DFT results

According to r2SCAN with spin–orbit coupling, monoclinic MnRu2 (No. 12) has a magnetocrystalline anisotropy constant of 1.88 MJ/m³ and a magnetocrystalline energy of 0.48 meV per magnetic atom.